Simulation summary

[r2SCAN ΔSCF] amorphous In-Ga-Zn oxide (In:Ga:Zn = 3:2:1), nearest metal to an H on metal at an O vacancy holding one H (charge +1) (remark: not checked against measurements; a learned potential made the glass; some sites include a lasting rearrangement of the glass): 1σ spread of the Ga 2p core-level binding-energy shift over 13 sites where that atom is Ga = 0.29 eV, 1σ spread of the In 3d core-level binding-energy shift over 10 sites where that atom is In = 0.28 eV
[rev-vdW-DF2] substitutional Mg on the Si site 2.3 Å below the Mo/Si-terminated (110) surface of tetragonal MoSi₂ (remark: this method missed its lab check on pure metals): substitution energy E_sub (Mg on the Si site, elemental solid reference states) = 1.53 eV, segregation energy ΔE_seg referenced to a like site 4.5 Å beneath the surface (negative values favour this site) = 0.08 eV
[r2SCAN-D4/SMD//B3LYP-D4] cleavage of the Sc–N bond by H₃PO₄ in water for the ScF₂(H₂O)-NHSc(OH)₂(H₂O) cluster model of ScN, 1 M etchant, 3 more waters treated explicitly, bond from the metal to the incoming group forms first (remark: this method missed its lab check; the metal has fewer neighbors than in many solids, so may react far more easily than its film; the metal may hold too few waters; ωB97M-V's barriers on metals are below measured ones; forms with a further bridge, which can be much lower, were left out): maximum Gibbs energy rise from the reactants or any on- or off-path minimum to a later transition state at 25 °C = 53.2 kJ mol⁻¹, log10 of the Eyring rate constant per bond (s⁻¹) at 25 °C and 1 M etchant = 3.5
[hybrid DFT (HSE06)] beta-Ga₂O₃ in C2/m, In_Ga–Mg_Ga, charge 0, spin 1/2, on the Ga site with 6 O at a mean 2.00 Å and the Ga site with 6 O at a mean 2.00 Å, about C1 symmetry, nucleus: Mg with 6 O at 1.97 to 2.16 Å, part of the defect, 2.13 Å from the atom with the most spin: ²⁵Mg NQCC = 6.86 MHz, asymmetry parameter η = 0.84, spin density integrated over the atom's Voronoi cell = -0.004 electrons, atomic s spin population ρs (PAW sphere) = -0.001 electrons, net p-electron spin within the atom's projector augmented-wave sphere = -0.001 electrons